First-principles data

r2SCAN gives Sc4AuZnC2 [P-6m2] an interband ε2 (3 eV) of 9.6 and an interband ε2 (5 eV) of 4.4.

r2SCAN predicts that Ta2Pd9Zn [P4/mmm, no. 123] has an interband ε2 (0.5 eV) of 14, an interband ε2 (0.75 eV) of 18, an interband ε2 (1 eV) of 25, an interband ε2 (1.25 eV) of 35, an interband ε2 (1.5 eV) of 45 and an interband ε2 (2 eV) of 41.

r2SCAN predicts that ZrGe3 [Cmcm, no. 63] has an interband ε2 (0.5 eV) of 82, an interband ε2 (0.75 eV) of 47, an interband ε2 (1 eV) of 33, an interband ε2 (1.25 eV) of 31, an interband ε2 (1.5 eV) of 34 and an interband ε2 (2 eV) of 31.

r²SCAN+U gives FePtO4 [I41md, no. 109] an interband ε2 (3 eV) of 5.6 and an interband ε2 (5 eV) of 6.3.

r2SCAN predicts that Au8InGe2 [C2/m, no. 12] has an interband ε2 (3 eV) of 9.6 and an interband ε2 (5 eV) of 5.4.

r2SCAN gives Sc3GeN [P4/mbm, no. 127] an interband ε2 (3 eV) of 12 and an interband ε2 (5 eV) of 9.7.

r2SCAN gives Sr3Pd2Al4 [C2/m] an interband ε2 (3 eV) of 5.6 and an interband ε2 (5 eV) of 4.1.

r2SCAN gives LaPt2CuGa2 [Cmmm, no. 65] an interband ε2 (0.5 eV) of 80, an interband ε2 (0.75 eV) of 45, an interband ε2 (1 eV) of 31, an interband ε2 (1.25 eV) of 18, an interband ε2 (1.5 eV) of 14 and an interband ε2 (2 eV) of 11.

r2SCAN predicts that MgNbPd4 [C2/m, no. 12] has an interband ε2 (3 eV) of 19 and an interband ε2 (5 eV) of 6.1.

r2SCAN gives Hf2MnIr [P4/mmm, no. 123] an interband ε2 (3 eV) of 22 and an interband ε2 (5 eV) of 11.

r²SCAN+rVV10 gives CaY2ScBi4 [P2/m] an interband ε2 (0.5 eV) of 2.7, an interband ε2 (0.75 eV) of 18, an interband ε2 (1 eV) of 19, an interband ε2 (1.25 eV) of 17, an interband ε2 (1.5 eV) of 12 and an interband ε2 (2 eV) of 10.

r2SCAN predicts that TaFe4Pd [F-43m] has an interband ε2 (0.5 eV) of 81, an interband ε2 (0.75 eV) of 87, an interband ε2 (1 eV) of 53, an interband ε2 (1.25 eV) of 45, an interband ε2 (1.5 eV) of 38 and an interband ε2 (2 eV) of 27.

r2SCAN predicts that Rh2TaSi [I4/mmm] has an interband ε2 (3 eV) of 22 and an interband ε2 (5 eV) of 16.

r2SCAN predicts that NbNi9Ga2 [P4/mmm, no. 123] has an interband ε2 (3 eV) of 16 and an interband ε2 (5 eV) of 7.3.

r2SCAN predicts that Zr8N7 [C2/m, no. 12] has an interband ε2 (0.5 eV) of 105, an interband ε2 (0.75 eV) of 76, an interband ε2 (1 eV) of 57, an interband ε2 (1.25 eV) of 45, an interband ε2 (1.5 eV) of 30 and an interband ε2 (2 eV) of 14.

r2SCAN predicts that L21 Ni2HfSn has an interband ε2 (3 eV) of 17 and an interband ε2 (5 eV) of 14.